Formula & Symmetry & System & experiment & Method & Remark & Result \\
\hline
ZrPdSb & Pnma & - & - & r2SCAN meta-GGA & - & lowest E$_f$ (antisite pair) 2.01 eV \\
MgAsSe$_3$ & C2/m & - & - & HSE06 hybrid DFT & - & calculated E$_g$^dir 2.30 eV \\
Cu$_2$SnSeS$_2$ & Cc & (010)-oriented surface & - & the study of adsorption in HSE06+D4 (starting from r2SCAN's structures) & at this coverage & ΔE$_{ads}$ of S (HSE06-D4) 0.75 eV \\
Ba2MnGe2O7 & P-421m & (001) surface & - & the study of adsorption in HSE06 (starting from r2SCAN's structures) & - & HSE06 adsorption energy of CO -0.20 eV; HSE06 adsorption energy of H$_2$O -0.94 eV; CO adsorption energy minus H$_2$O adsorption energy with the HSE06 hybrid functional 0.74 eV \\
bixbyite In$_2$O$_3$ & - & Mg on the In site & - & the study of a defect (r2SCAN, against HSE06's band edges, with one trapped carrier's self-interaction removed) & - & ΔE$_f$ of the defect at midgap under optimal growth conditions for its formation 1.62 eV \\
Na2TeO4 & Pbcn & - & - & r2SCAN meta-GGA & - & net spin moment 0.00 Bohr magnetons per atom \\
arsenopyrite-type RuSbTe & - & elements: metals & - & r2SCAN meta-GGA & - & lowest E$_f$ (antisite pair) 0.13 eV \\
ZrSn15O32 & Fmmm & - & - & r2SCANh & - & ΔH$_f$ -1.98 eV atom⁻¹ \\
HfNb$_2$Mo & Immm & - & - & r2SCAN meta-GGA & - & calculated E$_g$ 0.00 eV \\
La$_4$Sb$_3$S & P2/c & - & - & r2SCAN meta-GGA & - & bulk modulus B$_0$ 60 GPa \\
MgNiO$_2$ & P4/mmm & - & - & r2SCAN meta-GGA & - & volume per atom 9.1 Å³ per atom \\
PbZrO$_3$ & Amm2 & - & - & r2SCAN meta-GGA & - & calculated E$_g$ 3.12 eV \\
Gd2Mo3O12 & C2/c & (010) surface, atoms: as cut, against: GaAs & - & r2SCAN meta-GGA & - & semilocal IP 7.78 eV; semilocal EA 4.15 eV; conduction-band discontinuity ΔE$_C$ with respect to GaAs (no hybrid-functional correction) 0.01 eV; VBO for holes coming from GaAs (non-hybrid DFT) 2.66 eV; lowest charge injection barrier from GaAs with no hybrid-functional correction 0.01 eV \\
TmPdGa$_5$ & P4/mmm & (112)-oriented surface & - & r2SCAN meta-GGA & - & electron work function 4.33 eV \\
MnInO3 & P63/mmc & neutral O vacancy, O-rich & - & r2SCAN meta-GGA & - & energy of formation 3.77 eV \\
TbFeAl & Amm2 & (001)-oriented surface & - & r2SCAN meta-GGA & - & surface energy 1.36 J/m2 \\
Zr2SiAsPo2 & P-4m2 & - & - & r2SCAN meta-GGA & - & volume per atom 25.5 Å³ per atom \\
Lu & P63/mmc & (20-23) surface & Lu (hcp, P63/mmc): work function 3.3 eV & r2SCAN+rVV10 & - & electron work function 3.13 eV \\
Zn2Ge3O8 & P4332 & - & - & r2SCAN meta-GGA & - & bulk modulus B$_0$ 163 GPa \\
Hf$_2$TiO$_6$ & P4$_2$/mnm & - & - & r2SCAN, with faces that a learned potential relaxed and DFT didn't & - & nanoparticle formation energy ΔE$_f$ at a size of 5 nm, using slab models relaxed only with a machine-learned interatomic potential -3.463 eV atom⁻¹ \\
Zr$_{23}$IrN$_{12}$ & Pmm2 & - & - & r2SCAN meta-GGA & - & density ρ 7.12 g/cc; signed distance to the hull of all other phases (positive above) 120 meV/atom; cohesive energy E$_c$ 6.74 eV atom⁻¹; total density of states (TDOS) at E$_F$ 0.44 per eV per atom \\
NaTlS$_3$ & Cmc2$_1$ & - & - & r2SCAN+rVV10 & - & volume per atom 24.2 Å³ per atom \\
CuHg2GaSe4 & I-4 & - & - & r2SCAN meta-GGA & - & bulk modulus B$_0$ 59 GPa \\
MgIn$_2$Se$_2$S$_2$ & R-3m & - & - & r2SCAN meta-GGA & - & ΔH$_f$ -1.00 eV atom⁻¹ \\